A neutral Pd vacancy (site 3 of 3) in strontium platinum palladium phosphide (Sr4PtPd5P6) [Immm, No. 71] (32-atom cell, from the pure elements) was studied in GGA-PBEsol, where its E_f equals 1.20 eV. Within HSE, neutral Zn on the Ag site (site 2 of 3) in intermetallic La2Ag4ZnGa3 [P-4m2, No. 115] (30-atom cell, from the pure elements) (remark: doubtful: it includes the strain energy of another functional's geometry) is found to have an E_f of -0.36 eV. A neutral Ti vacancy (site 1 of 3) in TiCu2Al [P4mm] (48-atom cell, from the pure elements) was studied in vdW-DF2 (remark: doubtful: it includes the strain energy of another functional's geometry), where its E_f equals 0.63 eV. A neutral Cd vacancy (site 4 of 4) in cadmium zinc telluride (CdZnTe2) [P1, No. 1] (32-atom cell, from the pure elements) was studied in HSE (remark: doubtful: it includes the strain energy of another functional's geometry), where its E_f equals 3.35 eV. Within SevenNet-0 (machine-learned potential), a neutral Ge vacancy (site 1 of 2) in SnGe3O8 [P2/m, No. 10] (48-atom cell, from the pure elements) is found to have an E_f of 11.53 eV. A neutral O vacancy (next to 1 Ca, 1 Mg and 2 Sc) in calcium magnesium scandium oxide (CaMgSc4O8) [R3m, No. 160] (28-atom cell, from the pure elements) was studied in r2SCAN+D3(BJ), where its E_f equals 7.09 eV. A neutral O vacancy (next to 2 B) in SrBPO5 [P3121] (24-atom cell, from the pure elements) was studied in MS2 (remark: doubtful: it includes the strain energy of another functional's geometry), where its E_f equals 6.25 eV. A neutral Ag vacancy (site 1 of 2) in In2Ag2GeSe6 [Cc, No. 9] (44-atom cell, from the pure elements) was studied in SCAN (remark: doubtful: it includes the strain energy of another functional's geometry), where its E_f equals 0.98 eV. Within HSE, a neutral Ti-on-Sn antisite in Ti4AlSnC2 [P-6m2] (32-atom cell, from the pure elements) (remark: doubtful: it includes the strain energy of another functional's geometry) is found to have an E_f of 1.11 eV. A neutral Al vacancy in Sc2Cu3Al [P63/mmc] (36-atom cell, from the pure elements) was studied in HSE (remark: doubtful: it includes the strain energy of another functional's geometry), where its E_f equals 2.61 eV. Within HSE, a neutral N vacancy (site 1 of 6) in titanium tantalum tungsten nitride (TiTa3W2N6) [P3m1, No. 156] (48-atom cell, from the pure elements) (remark: doubtful: it includes the strain energy of another functional's geometry) is found to have an E_f of 4.21 eV. A neutral Au interstitial in Ca3Au4Zn2In2 [P-3m1] (33-atom cell, from the pure elements) was studied in HSE (remark: doubtful: it includes the strain energy of another functional's geometry), where its E_f equals -0.18 eV.